Computed values

HSEsol run on rhenium cobalt boride ReCoB₂ [Amm2] finished: transverse sound velocity vt of the polycrystalline aggregate = 3.599 km s⁻¹, Debye temperature from elastic constants = 582.9 K
rev-vdW-DF2 run on CaSbS₂Br [C2/m] finished: transverse sound velocity vt of the polycrystalline aggregate = 2.221 km s⁻¹, Debye temperature from elastic constants = 246.4 K
PET-OMat-S (machine-learned potential) run on ordered Mg₀.₂₅Zn₀.₇₅Se [P4̄3m] finished: transverse sound velocity vt of the polycrystalline aggregate = 2.300 km s⁻¹, Debye temperature from elastic constants = 263.6 K
DFT-PBEsol run on Li₂AcAlTe₃S [Cm] finished: transverse sound velocity vt of the polycrystalline aggregate = 1.868 km s⁻¹, Debye temperature from elastic constants = 208.4 K
DFT-PBEsol run on Sn₂HfGeN₄ [Cm] finished: transverse sound velocity vt of the polycrystalline aggregate = 2.581 km s⁻¹, Debye temperature from elastic constants = 345.7 K
PET-OMat-S (machine-learned potential) run on manganese iron cobalt silicide Mn₂FeCo₃Si₆ [C2/m] finished: transverse sound velocity vt of the polycrystalline aggregate = 3.846 km s⁻¹, Debye temperature from elastic constants = 581.3 K
MACE-MPA-0 (machine-learned potential) run on Ca₆PdSb₂Au₃ [Immm] finished: transverse sound velocity vt of the polycrystalline aggregate = 1.774 km s⁻¹, Debye temperature from elastic constants = 199.7 K
DFT-r2SCAN run on CrB-type SrSi [Cmcm] finished: transverse sound velocity vt of the polycrystalline aggregate = 3.132 km s⁻¹, Debye temperature from elastic constants = 340.6 K